Simulation summary

Calculations on Rb2I3BrF2 in Cmcm (Amm2 order with 50% unlike pairs) with HSE06 hybrid DFT yield a volume of 35.5 Å³/atom. With DFT (PBEsol), we obtain for Ru2PtPdNi4 in Pmm2 a volume of 12.3 Å³/atom. With r2SCAN meta-GGA, we obtain for LiGa3 in Pm-3m a volume of 16.0 Å³/atom. Calculations on C3H12InN in R3m with SevenNet-0+D3(BJ) (machine-learned potential) (remark: doubtful: it relaxed to a cell whose proportions differ from the given one's by over 8%) yield a volume of 11.4 Å³/atom.